{"compound": "ordered Ti2Al0.5Ga0.5C", "space_group": "#187", "method": "LAK", "ΔH_f [eV per atom]": -0.78}
{"compound": "Ag4Al3", "space_group": "#107", "method": "BEEF-vdW", "ΔH_f [eV per atom]": 0.02}
{"compound": "YSiNO2", "space_group": "#74", "method": "HSE06", "ΔH_f [eV per atom]": -2.47}
{"compound": "SrMg2P2", "space_group": "#139", "method": "r²SCAN", "ΔH_f [eV per atom]": -1.01}